Compound, Symmetry, Case, Theory, Remark, Energy of formation [eV]
triclinic TiSn3S5Se3, P1, "neutral missing S atom (site 5 of 5), 24-atom cell, from the pure elements", rVV10, -, 0.96
monoclinic In5As2Sb3, Cm, "neutral O interstitial, 30-atom cell, from the pure elements", r²SCAN+D3(BJ)-ATM, -, -0.98
rhombohedral YSc6InN8, R3m, "neutral missing Sc atom (site 4 of 6), 48-atom cell, from the pure elements", PBEsol, -, 9.85
V2HfTa2C5, R3m, "neutral C vacancy (next to 6 Ta), 40-atom cell, from the pure elements", HSE06, doubtful: it includes the strain energy of another functional's geometry, 0.56
cubic Sc3InS, Pm-3m, "neutral missing Sc atom, 40-atom cell, from the pure elements", MACE-MPA-0 (machine-learned potential), -, 1.06
NbW3Se7Te, P3m1, "neutral Se vacancy (site 4 of 7), 48-atom cell, from the pure elements", optB86b-vdW, doubtful: it includes the strain energy of another functional's geometry, 2.52
orthorhombic Hf2TaMoSi2, Pmc21, "neutral Ta self-interstitial, 24-atom cell, from the pure elements", HSE06, doubtful: it includes the strain energy of another functional's geometry, 7.33
tetragonal In2GaAlTe4, I-42m, "neutral Ga self-interstitial, 32-atom cell, from the pure elements", PET-OMat-S (machine-learned potential), -, 0.54
monoclinic In2Sb2SeTe5, Cm, "neutral Te-on-In antisite (6-fold site), 30-atom cell, from the pure elements", r2SCAN, doubtful: it includes the strain energy of another functional's geometry, 1.49
rhombohedral Ga4Al3As7, R3, "neutral Ga-on-As antisite (next to 2 Al and 2 Ga), 56-atom cell, from the pure elements", r2SCAN, doubtful, 3.00
tetragonal HfZrMoZn, P4mm, "neutral Zr-on-Zn antisite, 32-atom cell, from the pure elements", r2SCAN, -, 1.39